DFT results

We ran GGA-PBE on HfZrTiN3(010) (Imm2) (thickness t = 9.0 Å) and found that its surface formation energy is 1.39 J/m2.

When the (110) surface of CuSn4 (Ccce) (5.5 Å film) is calculated with PET-OMat-S (machine-learned potential), the surface formation energy is 0.35 J/m2.

When ordered Hf0.5Zr0.5C(10-10) (R-3m) (thickness t = 5.7 Å) is calculated with LDA (remark: doubtful: it includes the strain energy of another functional's geometry), the surface formation energy is 4.19 J/m2.

We ran SevenNet-l3i5 (machine-learned potential) on Ge2BiSbTe5(010) (Cm) (thickness t = 9.1 Å) and found that its surface formation energy is 0.12 J/m2.

We ran PET-OMAD-S (machine-learned potential) on In2NP(11-20) (P3m1) (thickness t = 5.7 Å) and found that its surface formation energy is 0.65 J/m2.

When PbS(10-10) (P6_3mc) (thickness t = 10.7 Å) is calculated with PET-OMAD-S (machine-learned potential), the surface formation energy is 0.36 J/m2.

When NbAs2(110) (I4/mmm) (thickness t = 7.2 Å) is calculated with PET-OMat-S (machine-learned potential), the surface formation energy is 0.72 J/m2.

We ran GGA-PBE on BaNi2As2(010) (C2/m) (thickness t = 8.4 Å) and found that its surface formation energy is 0.60 J/m2.

When the (001) surface of NaCO2 (P21/c) (20.8 Å film) is calculated with r2SCAN+rVV10 (remark: doubtful: it includes the strain energy of another functional's geometry), the surface formation energy is 2.01 J/m2.

When ordered Pt2Ge0.5Si0.5(010) (C2/m) (thickness t = 4.0 Å) is calculated with GGA-PBE, the surface formation energy is 1.35 J/m2.

We ran GGA-PBE on the (110) surface of zinc-blende GaN (F-43m) (6.4 Å film) (remark: doubtful: it includes the strain energy of another functional's geometry) and found that its surface formation energy is 1.81 J/m2.

We ran SevenNet-0 (machine-learned potential) on rhombohedral BiAlO3(11-20) (R3c) (thickness t = 8.1 Å) and found that its surface formation energy is 0.91 J/m2.

We ran LDA on the (110) surface of Cu (Fm-3m) (7.5 Å film) and found that its surface formation energy is 2.08 J/m2. Experimentally, Cu (Fm-3m) has a mean surface energy of 1.6 J/m² (just below melting point, approximate).

We ran SevenNet-0 (machine-learned potential) on the (100) surface of KNi2Se2 (I4/mmm) (5.8 Å film) and found that its surface formation energy is 0.13 J/m2.

When hexagonal InN(10-10) (thickness t = 15.5 Å) is calculated with MACE-MPA-0 (machine-learned potential), the surface formation energy is 1.26 J/m2.

When the (010) surface of Pt3NiSi4 (P21/m) (8.8 Å film) is calculated with GGA-PBEsol, the surface formation energy is 1.79 J/m2.

When LiFeAs(100) (P4/nmm) (thickness t = 3.7 Å) is calculated with GGA-PBEsol (remark: doubtful), the surface formation energy is 1.50 J/m2.

We ran AM05 on NaAlSi(100) (P4/nmm) (thickness t = 6.1 Å) (remark: doubtful: it includes the strain energy of another functional's geometry) and found that its surface formation energy is 0.77 J/m2.

When InGaNSb(11-20) (R3m) (thickness t = 5.8 Å) is calculated with PET-OMat-S (machine-learned potential), the surface formation energy is 0.38 J/m2.

We ran SevenNet-l3i5+D3(BJ) (machine-learned potential) on AgAsO2(001) (C2) (thickness t = 18.9 Å) and found that its surface formation energy is 0.51 J/m2.

When the (100) surface of Ag3Sn (Pmmn) (7.1 Å film) is calculated with r2SCAN+D3(BJ) (remark: doubtful: it includes the strain energy of another functional's geometry), the surface formation energy is 0.95 J/m2.

We ran WC on the (0001) surface of β-Si3N4 (P63/m) (7.3 Å film) (remark: doubtful: it includes the strain energy of another functional's geometry) and found that its surface formation energy is 2.86 J/m2. When Si3N4 (phase not stated) is measured, the mean surface energy is 1.8 J/m² (clean powder surface).

We ran PET-OMat-S+D3(BJ) (machine-learned potential) on ZnGeN2(11-20) (R3m) (thickness t = 4.8 Å) and found that its surface formation energy is 1.64 J/m2.

We ran LDA on CoAgAl2(110) (P4/mmm) (thickness t = 4.0 Å) (remark: doubtful: it includes the strain energy of another functional's geometry) and found that its surface formation energy is 1.92 J/m2.

When V2Al5(100) (P4/mbm) (thickness t = 13.4 Å) is calculated with GGA-PBEsol, the surface formation energy is 2.15 J/m2.

We ran r²SCAN on the (001) surface of TaNO (C2/m) (6.4 Å film) (remark: doubtful: it includes the strain energy of another functional's geometry) and found that its surface formation energy is 1.22 J/m2.

We ran PET-MAD-S 1.6 (machine-learned potential) on TiSiC2(11-20) (P3m1) (thickness t = 8.1 Å) and found that its surface formation energy is 2.15 J/m2.

When TaNbC(11-20) (P3m1) (thickness t = 7.8 Å) is calculated with GGA-PBEsol (remark: doubtful: it includes the strain energy of another functional's geometry), the surface formation energy is 3.53 J/m2.

We ran GGA-PBE on NbWMo(11-20) (P3m1) (thickness t = 11.2 Å) (remark: doubtful: it includes the strain energy of another functional's geometry) and found that its surface formation energy is 2.77 J/m2.

We ran LDA on the (11-20) surface of TlPb (R-3m) (8.6 Å film) and found that its surface formation energy is 0.53 J/m2.

We ran PET-MAD-S 1.6 (machine-learned potential) on the (001) surface of Ca3In2As4 (Pnnm) (8.7 Å film) and found that its surface formation energy is 0.89 J/m2.

We ran PET-OMat-S (machine-learned potential) on Li2Ag2Cl3Br(11-20) (R3m) (thickness t = 3.8 Å) and found that its surface formation energy is 0.03 J/m2.